DFT results

CsRbCdNiF6 (F-43m) by MACE-MPA-0 (machine-learned potential) (remark: not the ground state) => polycrystalline shear wave velocity 2.487 km/s, θD from elastic constants 322.0 K
Ba2As (Pnma), neutral barium vacancy defect (Vac_Ba) (10-fold site), arsenic-rich, 24 atoms/cell by DFT (LDA) (remark: doubtful: it includes the strain energy of another functional's geometry) => E_f -0.73 eV
Tl2ReCl2Br4 (C2/m) by DFT (PBEsol) (remark: not the ground state) => largest single-site spin moment (m_max) 1.858 μ_B
Cd3SbBr3 (Pm), Ga substituting for Cd (site 1 of 3), 1 in 12 by hybrid DFT (HSE06) => theoretical largest eigenvalue gap in the neighborhood of the Fermi level 1.079 eV, theoretical HOMO-LUMO energy gap ΔEHL 0.000 eV
K2Au4AsPSe8 (P222) by PBEsol+D3 (remark: doubtful: it includes the strain energy of another functional's geometry) => E_mix (ref. KAu2PSe4 and KAu2AsSe4, both I222) 0.259 meV atom⁻¹
Co3Ag3Cu (R3m), (11-20) surface, 5.3 Å film by DFT (PBEsol) => theoretical energy gap 0.00 eV
USeTe (Pnma), (110) facet, film thickness 7.3 Å by DFT (PBEsol) => density of states within about 0.2 eV of the Fermi energy 2.273 states/eV per atom, electron spin polarization in an energy window around EF 99.96 %, largest single-site spin moment (m_max) 2.084 μ_B
Ga2S2Te (I41md), As substituting for Ga, 1 in 12 by MACE-MPA-0 (machine-learned potential) => substitution energy E_sub 2.25 eV
Zr6FeAs2 (P31m), Ga substituting for As, 1 in 6 by DFT (r2SCAN) => lattice constant a 7.520 Å, c-axis lattice parameter 3.568 Å, mean distance between the dopant and its 9 nearest neighbours 2.907 Å, ΔV/V (per-atom volumes) 0.323 %
CuBi3O6 (P2/m) by DFT (PBEsol) (remark: doubtful) => total (electronic + ionic) dielectric constant 44.1
Hf3W3C4Si2 (P3m1), neutral Hf vacancy (site 3 of 3), 48-atom cell, from the pure elements by DFT (PBEsol) (remark: doubtful: the cells may differ in a second way, such as a distortion that only some of them made, so their differences needn't come from the stated change) => E_f 6.61 eV
LuO2 (C2/m), calcium substitutional on lutetium (Ca_Lu), sublattice concentration 1/8 by optB88-vdW => theoretical largest eigenvalue gap in the neighborhood of the Fermi level 3.892 eV, theoretical HOMO-LUMO energy gap ΔEHL 0.000 eV
LuNi (Pnma), (010) surface, 4.0 Å film by hybrid DFT (HSE06) (remark: doubtful: it includes the strain energy of another functional's geometry) => surface energy γ 1.34 J/m^2
beta-Mn-type Mo3Al2C, copper substitutional on molybdenum (Cu_Mo), sublattice concentration 1/12 by DFT (r2SCAN) => lattice constant a 6.838 Å, mean distance between the dopant and its 2 nearest neighbours 2.125 Å, ΔV/V (per-atom volumes) -0.689 %
Pb2CdSTe2 (P-3m1), (11-20) facet, film thickness 13.0 Å by optB86b-vdW (remark: doubtful: the cells may differ in a second way, such as a distortion that only some of them made, so their differences needn't come from the stated change) => valence band maximum below the vacuum level 4.94 eV
NbW3S4Se4 (P-6m2), neutral sulfur vacancy defect (Vac_S) (next to 3 W), 36 atoms/cell by PBEsol+DMFT => maximum long-time d-shell magnetic moment in the paramagnetic phase 0.224 μ_B, largest instantaneous d-shell magnetic moment 1.691 μ_B